Calculated properties

With DFT (r2SCAN), we obtain for Ta2Cr2C3 (C2/m, no. 12) a shear modulus of 156 GPa and a Young's modulus of 380 GPa.
Calculations on the (2 0 1) surface of InAs (P42/mnm, no. 136) with r2SCAN+rVV10 yield a surface energy of 0.61 J/m2. Experimentally, InAs (F-43m) has a surface energy of 0.43 J/m² (single crystal, (110) face, indentation).
Calculations on ZrTi5C6 (C2/m, no. 12) with phonons alone in r2SCAN, at 300 K yield a mean free path of electrons at 300 K in r2SCAN, with any correction for spin-orbit coupling of 19.3 nm and a phonon-limited resistivity at 300 K in r2SCAN, with any correction for spin-orbit coupling of 14.90 μΩ cm.
Calculations on ScV2O6 (Cm) with r2SCAN+U yield a lowest optical vibration of 118 cm⁻¹.
Calculations on Dy2MnTcO6 (P21/c, no. 14) (temperature: 300) with r2SCAN+U (remark: without scattering by spins) yield a lattice thermal conductivity in its best direction at 300 K by the Boltzmann equation in r2SCAN+U of 2.97 W/(m K), a mean lattice thermal conductivity with one isotope of each element at 300 K by the Boltzmann equation in r2SCAN+U of 2.83 W/(m K), a lattice thermal conductivity along a at 300 K by the Boltzmann equation in r2SCAN+U of 2.83 W/(m K), a lattice thermal conductivity along b at 300 K by the Boltzmann equation in r2SCAN+U of 2.97 W/(m K) and a lattice thermal conductivity along c at 300 K by the Boltzmann equation in r2SCAN+U of 2.68 W/(m K).
Calculations on the (10-12) surface of Y5Ga3 (P63/mcm) with DFT (r2SCAN) yield a work function of 3.44 eV.
Calculations on 1T-HfSe2 (P-3m1) with optB86b-vdW yield a magnetic moment of 0.00 μB/atom.
With r2SCAN+rVV10, we obtain for Cu2HgSiTe3S (Cm, no. 8) a rise of the highest Raman-active line for 1% of linear compression of 12.9 cm⁻¹.